- bilayer of GaSe-type GaInSe2 (Se-Ga-In-Se from the bottom) on SnSe2 in AbC CbbC stacking, anion positions in capital letters, lowest plane first, strained to remove the lattice mismatch: DFT (LDA) (remark: not checked against measurements) energy relative to AbC AccA stacking 77.65 meV per unit cell, van der Waals gap (distance between facing atomic planes) 3.737 Å, potential step ΔV (upper minus lower vacuum) -169.0 mV
- an antiparallel bilayer of GaSe-type InS on SnSe2 in AbC CbbC stacking, sites lettered from the bottom, anions in capitals, strained to a common lattice: HSE06-D3(BJ) on r²SCAN+rVV10 geometries (remark: not checked against measurements; sensitive to the layer spacing, which this method didn't relax) energy relative to AbC AccA stacking 120.92 meV per unit cell
- antiparallel bilayer of GaSe-type AlSe on SnS2 midway between AbC AccA and AbC BaaB stacking, anion positions in capital letters, lowest plane first, strained to remove the lattice mismatch: rev-vdW-DF2 (remark: not checked against measurements; sensitive to the choice of valence shells) energy relative to AbC AccA stacking 18.70 meV per unit cell, van der Waals gap (distance between facing atomic planes) 3.220 Å
- bilayer of GaSe-type GaInS2 (S-Ga-In-S from the bottom) on SnS2 midway between AbC AccA and AbC BaaB stacking, anion positions in capital letters, lowest plane first, strained to remove the lattice mismatch: rev-vdW-DF2 (remark: not checked against measurements) energy relative to AbC AccA stacking 17.48 meV per unit cell, van der Waals gap (distance between facing atomic planes) 3.145 Å, potential step ΔV (upper minus lower vacuum) -309.4 mV
- bilayer of GaSe-type Ga2SSe (Se-Ga-Ga-S from the bottom) on SnS2 midway between AbC AccA and AbC BaaB stacking, anion positions in capital letters, lowest plane first, strained to remove the lattice mismatch: DFT (LDA) (remark: not checked against measurements) energy relative to AbC AccA stacking 21.56 meV per unit cell, van der Waals gap (distance between facing atomic planes) 3.115 Å, potential step ΔV (upper minus lower vacuum) -132.7 mV
- bilayer of GaSe-type GaInS2 (S-In-Ga-S from the bottom) on PtSe2 in AbC BaaB stacking, anion positions in capital letters, lowest plane first, strained to remove the lattice mismatch: HSE06-D3(BJ) on r²SCAN+rVV10 geometries (remark: not checked against measurements; sensitive to the layer spacing, which this method didn't relax) energy relative to AbC AccA stacking 4.61 meV per unit cell